Simulation summary

At the PBE level, Li$_7$TaO$_6$ (lithium tantalum oxide) (space group R3, no. 146) shows a lattice parameter a of 5.573 Å, a unit cell dimension c of 14.71 Å, a crystallographic density D$_x$ of 4.098 g cm⁻³, a mean NN distance of 1.936 Å, a minimum first-shell coordination distance d$_{min}$ of Ta of 1.998 Å and a longest Ta bond length in the first coordination shell of 2.047 Å.
According to rev-vdW-DF2, ZnPb$_2$SnO$_5$ (zinc lead tin oxide) (space group P3m1, no. 156) (ε$_{biax}$ = -0.8% in the (0001) plane) has a lattice parameter a of 3.324 Å, a unit cell dimension c of 14.95 Å, a crystallographic density D$_x$ of 7.876 g cm⁻³, a mean NN distance of 2.148 Å, a minimum first-shell coordination distance d$_{min}$ of Sn of 2.125 Å and a longest Sn bond length in the first coordination shell of 2.184 Å.
According to r²SCAN, ordered Hf$_{0.25}$Zr$_{0.25}$Ti$_{0.5}$N (space group Cmmm, no. 65) (ε$_{biax}$ = +4.5% in the (001) plane) has a lattice parameter a of 6.540 Å, a unit-cell edge length b of 9.225 Å, a unit cell dimension c of 3.046 Å, a crystallographic density D$_x$ of 7.615 g cm⁻³, a mean NN distance of 2.226 Å and a minimum first-shell coordination distance d$_{min}$ of Zr of 2.269 Å.
At the r²SCAN level, In$_2$NAs (space group R3m, no. 160) shows a lattice parameter a of 3.898 Å, a unit cell dimension c of 39.19 Å, a crystallographic density D$_x$ of 6.153 g cm⁻³, a mean NN distance of 2.324 Å, a minimum first-shell coordination distance d$_{min}$ of In of 2.159 Å and a longest In bond length in the first coordination shell of 2.593 Å.
According to PBE, rock salt SnSb (space group Fm$\bar{3}$m, no. 225) (-2% uniaxial deformation along [111]) has a lattice parameter a of 6.174 Å, a crystallographic density D$_x$ of 6.790 g cm⁻³, a mean NN distance of 3.087 Å, a minimum first-shell coordination distance d$_{min}$ of Sn of 3.087 Å and a longest Sn bond length in the first coordination shell of 3.087 Å. In experiments on unstrained SnSb (B1, Fm-3m), the density is 6.94 g/cm³. In experiments on unstrained SnSb (NaCl type, Fm-3m), a = 6.13 Å.
At the r²SCAN level, Ti$_2$NbTa$_2$C$_5$ (titanium niobium tantalum carbide) (space group R3m, no. 160) (under 3 GPa) shows a lattice parameter a of 3.119 Å, a unit cell dimension c of 38.11 Å, a crystallographic density D$_x$ of 9.474 g cm⁻³, a mean NN distance of 2.196 Å, a minimum first-shell coordination distance d$_{min}$ of Ta of 2.202 Å and a longest Ta bond length in the first coordination shell of 2.224 Å.
According to PBE, intermetallic Ho$_8$Nd$_4$Co$_5$Bi (space group Immm, no. 71) has a lattice parameter a of 9.525 Å, a unit-cell edge length b of 9.526 Å and a unit cell dimension c of 10.02 Å.
At the r²SCAN level, AgCu2Ge (space group Pm) (-4.5% uniaxial strain along [010]) shows a lattice parameter a of 4.749 Å, a unit-cell edge length b of 4.046 Å, a unit cell dimension c of 5.942 Å, a crystallographic density D$_x$ of 8.953 g cm⁻³, a mean NN distance of 2.540 Å and a minimum first-shell coordination distance d$_{min}$ of Ge of 2.482 Å.
At the PBE level, TiVC$_2$ (titanium vanadium carbide) (space group R$\bar{3}$m, no. 166) shows a lattice parameter a of 2.995 Å, a unit cell dimension c of 14.72 Å, a crystallographic density D$_x$ of 5.349 g cm⁻³, a mean NN distance of 2.108 Å, a minimum first-shell coordination distance d$_{min}$ of C of 2.095 Å and a longest C bond length in the first coordination shell of 2.147 Å.
According to PBE, ordered W$_{0.5}$Mo$_{0.5}$O$_3$ (space group P4/n, no. 85) has a lattice parameter a of 5.280 Å, a unit cell dimension c of 8.154 Å, a crystallographic density D$_x$ of 5.491 g cm⁻³, a mean NN distance of 1.821 Å, a minimum first-shell coordination distance d$_{min}$ of W of 1.749 Å and a longest W bond length in the first coordination shell of 1.915 Å.
According to PBEsol, Cd$_2$Sn$_2$C$_3$ (cadmium tin carbide) (space group R3m, no. 160) has a lattice parameter a of 3.691 Å, a unit cell dimension c of 29.50 Å, a crystallographic density D$_x$ of 7.130 g cm⁻³ and a mean NN distance of 2.215 Å.
According to PBE, HfTaNb$_2$N$_4$ (hafnium tantalum niobium nitride) (space group P2/m, no. 10) (under 2.5 GPa) has a lattice parameter a of 5.430 Å, a unit-cell edge length b of 3.141 Å, a unit cell dimension c of 5.434 Å, a crystallographic density D$_x$ of 11.43 g cm⁻³ and a mean NN distance of 2.204 Å.
According to PBE+U, CaFeF$_4$ (calcium iron fluoride) (space group I4/mcm, no. 140) has a lattice parameter a of 5.485 Å and a unit cell dimension c of 10.73 Å.
At the r²SCAN level, CdF2 (space group P6222) shows a lattice parameter a of 6.717 Å, a unit cell dimension c of 7.420 Å, a crystallographic density D$_x$ of 2.584 g cm⁻³, a mean NN distance of 2.122 Å and a minimum distance from Cd to any other atom of 2.122 Å. Experimentally, CdF2 (Fm-3m) has a density of 6.33 g/cm³ (298 K).
At the PBEsol level, PbB$_2$GeO$_6$ (space group R$\bar{3}$, no. 148) shows a lattice parameter a of 4.805 Å, a unit cell dimension c of 16.54 Å, a crystallographic density D$_x$ of 5.987 g cm⁻³ and a mean NN distance of 1.550 Å.
According to PBEsol, ordered Sn$_{0.5}$Si$_{0.5}$O$_2$ (space group P2$_1$, no. 4) has a lattice parameter a of 5.330 Å, a unit-cell edge length b of 4.237 Å, a unit cell dimension c of 7.807 Å, a crystallographic density D$_x$ of 3.970 g cm⁻³, a mean NN distance of 1.745 Å and a β (conventional cell) of 90.08 deg.